Simulation summary

Formula	Case	Method	Remark	Minimum Co-Co interatomic distance in the cluster [Å]	Minimum distance to surface Mo atoms [Å]	net atomic charge summed over the cluster, Bader method [e]	Hirshfeld net spin population N↑ − N↓ of the cluster [μB]	Adhesion energy relative to the free cluster frozen in its supported geometry (positive = bound) [eV]
Co_2 cluster on monolayer MoTe2	most favorable stacked or standing-up configuration	r²SCAN+rVV10	an atom lies within the surface	2.66	2.26	0.05	2.2	4.52